[HSE06] Hg1 Se1 Te4 Zn4 in Cm, at 1.5 GPa: calculated E_g = 1.4 eV
[optB86b-vdW] YTlB2O6 in R-3: calculated E_g = 2.5 eV
[r2SCAN] Hf2Sn2C3O in R-3m, at 15 GPa: calculated E_g = 0.0 eV
[rev-vdW-DF2] Ni3 Te4 in R-3m: calculated E_g = 0.0 eV
[PBE0-1/3+SOC] C2HCl5 in Pnma, at 1.5 GPa: calculated E_g = 7.5 eV
[GFN1-xTB (tight binding)] As3 B6 In1 N4 in Imm2, -1.6% biaxial strain in the (010) plane: calculated E_g = 0.0 eV
[PBEsol] Nb1 Pt1 Ta1 in Fmmm: calculated E_g = 0.0 eV
[r²SCAN50] C2 Cu2 N2 Se1 Te1 in P3m1: calculated E_g = 4.7 eV
[PBEsol] Ni1 Pd1 Pt1 Si3 in Pmm2: calculated E_g = 0.0 eV
[HSE06] Al4 As3 B2 Sb3 in P3m1: calculated E_g = 0.7 eV
[HSE03] Ge2 Ir1 Pd1 Ru4 in P-4m2, on the lattice of Fe4IrPdGe2 (remark: doubtful: it relaxed to a cell whose proportions differ from the given one's by over 8%): calculated E_g = 0.0 eV
[HSE06] Sc2MoO6 in I-42m, on the lattice of Lu2MoO6: calculated E_g = 4.6 eV
[PBEsol] Al3 As4 In3 P2 in P3m1, +0.75% biaxial strain in the (0001) plane: calculated E_g = 0.5 eV
[r2SCAN] CrB-type scandium monosilicide, +1% biaxial strain in the (100) plane: calculated E_g = 0.0 eV; vs experimental value: unstrained ScSi (Cmcm): band gap 0 eV (metallic, no gap)
[vdW-DF-cx] Co1 In1 Sc3 in P63/mmc: calculated E_g = 0.0 eV
[r2SCAN] Mo2 Ni2 W1 in I4mm, -1.6% uniaxial strain along [001]: calculated E_g = 0.0 eV
[HSE06] Ba1 Li2 S3 Se1 Si1 in P1: calculated E_g = 3.5 eV
[evGW@r²SCAN] 4H-zinc sulfide in P63mc, -0.5% biaxial strain in the (11-20) plane: calculated E_g = 4.0 eV; vs experimental value: unstrained ZnS (4H, P63mc): band gap 3.85 eV
[HSE06] Cl3 Cu1 I1 Ni1 in P1 (remark: not the ground state; doubtful): calculated E_g = 0.8 eV
[PBEsol] In8 N7 Sb1 in P-4m2: calculated E_g = 0.0 eV
[DD-r²SCANH] Al3 As2 In3 P4 in P3m1, +3% biaxial strain in the (0001) plane, other dimensions held: calculated E_g = 1.7 eV
[HSE06] Fe1 Pd1 S2 in P-6m2, -1% uniaxial strain along [0001]: calculated E_g = 0.0 eV
[SCAN] Cu3 Ni2 Pd4 Sn3 in P3m1, at 4 GPa: calculated E_g = 0.0 eV
[PBEsol] Mg2ZnS2Te in P3m1: calculated E_g = 0.0 eV
[LDA] I4 Na2 Sn1 in Cmmm: calculated E_g = 2.1 eV
[HSE06] digadolinium carbide (Gd2C) in R-3m, -3% uniaxial strain along [0001], other dimensions held: calculated E_g = 0.0 eV
[HSE06] Be2 Mg1 S5 Zn2 in R3m, -3% biaxial strain in the (10-10) plane: calculated E_g = 3.7 eV
[HSE06] F6 Mo1 Ra1 in R-3m, -1% biaxial strain in the (11-20) plane: calculated E_g = 2.3 eV
[r2SCAN] Pt3 Se4 Te4 V1 in P3m1, no spin: calculated E_g = 0.0 eV
[r2SCAN] Ag2 Cu1 Ni1 O4 in P2/m: calculated E_g = 0.0 eV
[HISS] Co2 Nb1 in P63/mmc, -0.8% biaxial strain in the (0001) plane: calculated E_g = 0.0 eV; vs experimental value: unstrained Co2 Nb1 (MgCu2 type, Fd-3m): band gap 0 eV (a metal, no gap)
[HSE06] Ca3 Ga2 O6 in I4/mmm, -2% uniaxial strain along [100]: calculated E_g = 3.3 eV